Computed values

Q: What does GGA-PBEsol give for orthorhombic PdGe?
A: The D(E) averaged from about 0.2 eV below to about 0.2 eV above E_F is 0.290 states/eV per atom.